Calculated properties

Calculations on RbO4Br (Pnma) with PBEsol (remark: doubtful) yield a reciprocal of the direction-averaged inverse hole effective mass of 5.116 m0.
With N12, we obtain for ScPb2BiO6 (P21/c) a reciprocal of the direction-averaged inverse hole effective mass of 2.588 m0.
With PBEsol, we obtain for In2S2Se (R-3m) a reciprocal of the direction-averaged inverse hole effective mass of 0.866 m0.
With rev-vdW-DF2, we obtain for a 2D sheet of ordered In0.5Ga0.5S (P63mc) (3-layer slab) a reciprocal of the direction-averaged inverse hole effective mass of 3.369 m0.
With PBEsol, we obtain for Na6OTe2 (P-3m1) a reciprocal of the direction-averaged inverse hole effective mass of 1.026 m0, a polycrystalline shear modulus in the Voigt-Reuss-Hill approximation of 16.21 GPa, a polycrystalline Young's modulus (Hill) of 40.31 GPa, a single-crystal elastic constant C11 of 48.77 GPa and a single-crystal elastic constant C12 of 15.22 GPa.
With r2SCAN+rVV10, we obtain for RaCoO6At (P312) a reciprocal of the direction-averaged inverse hole effective mass of 3.802 m0.
With LDA, we obtain for MgSn3O4 (I4mm) (remark: doubtful: differences from other cells or methods may come from unequal k-meshes, smearings or other settings) a reciprocal of the direction-averaged inverse hole effective mass of 0.895 m0.
With rSCAN, we obtain for Ba2YInAg2S2Se4 (C2/m) a reciprocal of the direction-averaged inverse hole effective mass of 0.528 m0.
Calculations on rock-salt magnesium telluride with PBEsol (remark: doubtful) yield a reciprocal of the direction-averaged inverse hole effective mass of 0.428 m0.
With rVV10, we obtain for a 2D sheet of β-arsenic tritelluride (R-3m) (1-layer) a reciprocal of the direction-averaged inverse hole effective mass of 0.263 m0.
Calculations on a 2D sheet of zirconium disulfide (ZrS2) (R-3m) (1-layer) with MS2 yield a reciprocal of the direction-averaged inverse hole effective mass of 0.284 m0.
With LDA, we obtain for CsRbO (R3m) (remark: doubtful) a reciprocal of the direction-averaged inverse hole effective mass of 5.310 m0.
Calculations on a sheet of In2TeSe (Cm) (4 layers) with LDA yield a reciprocal of the direction-averaged inverse hole effective mass of 1.949 m0.
Calculations on AgAu3Hg4SeS3 (P1) with SOGGA yield a reciprocal of the direction-averaged inverse hole effective mass of 0.221 m0.
With PBEsol, we obtain for RbCuH2 (Fd-3m) a reciprocal of the direction-averaged inverse hole effective mass of 0.685 m0, a polycrystalline shear modulus in the Voigt-Reuss-Hill approximation of 24.58 GPa, a polycrystalline Young's modulus (Hill) of 61.54 GPa, a Poisson's ratio (Hill) of 0.252, a longitudinal sound velocity vl (polycrystalline) of 4.122 km s⁻¹ and a polycrystalline transverse sound velocity of 2.373 km s⁻¹.
Calculations on Cd3Zn2Se3TeS (Cm) with PBEsol yield a reciprocal of the direction-averaged inverse hole effective mass of 0.485 m0 and an energy of mixing ΔE_mix (reference states: Cd3Zn2Se3Te2 and Cd3Zn2Se3S2, both in space group Cm) of 11.14 meV/atom.
With r²SCAN, we obtain for PdTl2Br2Cl4 (I4/mmm) a reciprocal of the direction-averaged inverse hole effective mass of 1.087 m0.
With OFR2, we obtain for Cd4Te2SSe (Cm) a reciprocal of the direction-averaged inverse hole effective mass of 0.256 m0 and an energy of mixing ΔE_mix (reference states: Cd4S3Se and Cd4Te3Se, both in space group Cm) of 17.87 meV/atom.
Calculations on Zr4Au4AlGa3 (P-43m) with HSE06 yield a reciprocal of the direction-averaged inverse hole effective mass of 0.472 m0, a polycrystalline shear modulus in the Voigt-Reuss-Hill approximation of 59.28 GPa, a polycrystalline Young's modulus (Hill) of 154.2 GPa, an energy of mixing ΔE_mix (reference states: ZrAuGa and ZrAuAl, both in space group F-43m) of -0.260 meV/atom, a Poisson's ratio (Hill) of 0.301 and a longitudinal sound velocity vl (polycrystalline) of 4.709 km s⁻¹.
Calculations on a 2D sheet of CaZnAsCl (R-3m) (1-layer) with optB86b-vdW yield a reciprocal of the direction-averaged inverse hole effective mass of 0.210 m0.
With SOGGA, we obtain for a 2D sheet of uranyl fluoride (UO2F2) (R-3m) (1-layer) a reciprocal of the direction-averaged inverse hole effective mass of 4.107 m0.
Calculations on K4Pd2TeSe3 (Cm) with PBEsol (remark: doubtful) yield a reciprocal of the direction-averaged inverse hole effective mass of 1.474 m0.
With mTASK, we obtain for silver antimony sulfide (AgSbS2) (P2/c) a reciprocal of the direction-averaged inverse hole effective mass of 0.503 m0.
With SOGGA11, we obtain for RbNa2Au3BiSb (R3m) (remark: doubtful: the gap is so narrow that the bands may be inverted) a reciprocal of the direction-averaged inverse hole effective mass of 0.131 m0.